Crystal; Space group; System; Theory; Result
URhAl; P-62m; Ag substituting for Rh (next to 6 Al and 3 U), 1 in 9; r²SCAN; "density of states N(E) averaged over approximately E_F ± 0.4 eV 1.079 states/eV per atom; spin polarization P close to the Fermi level 44.67 %; total magnetic moment per cell 21.2 μB; maximum spin magnetic moment on a single atom 2.171 μB"
Y3GaO; Pm-3m; neutral Y vacancy, 40-atom cell; HSE; density of states N(E) averaged over approximately E_F ± 0.4 eV 0.477 states/eV per atom
CuPS; Pnma; -; DFT-LDA; density of states N(E) averaged over approximately E_F ± 0.4 eV 0.113 states/eV per atom
InCu2; Cmcm; neutral interstitial oxygen, 36-atom cell; r²SCAN; density of states N(E) averaged over approximately E_F ± 0.4 eV 0.268 states/eV per atom